First-principles data

Task: estimate the PBE+U result for Cd₂CoO₆W (space group P2₁/c).
Answer: net spin moment 0.3 Bohr magnetons per atom